According to optB88-vdW//rev-vdW-DF2, the reaction IrCp(CO)2* + O* → IrCp(CO)* + CO2* on Ir(111) precovered with 7.4 O per nm² (1.61 nm² of surface per periodic cell) (remark: the same calculation in rev-vdW-DF2 missed its lab check on clean surfaces' barriers; the barrier may be far too high, as the path may not begin at the reactant's lowest pose) has an activation energy E_a (reference: reactants adsorbed separately) of 1.07 eV.

According to optB88-vdW//rev-vdW-DF2, the reaction Rh(C2H4)2(Cp)* + O* → Rh(cyclo[CCHCHCHCH])(C2H4)2* + OH* on Rh(211) precovered with 7.9 O per nm² (1.78 nm² of surface per periodic cell) (remark: the same calculation in rev-vdW-DF2 missed its lab check on clean surfaces' barriers; the layer rearranges into a higher form than its reference, and a lower one may exist; an adsorbate's ring lies on the surface, and has nearly left its metal; an adsorbed state may be short-lived) has an activation energy E_a (reference: reactants adsorbed separately) of 1.38 eV.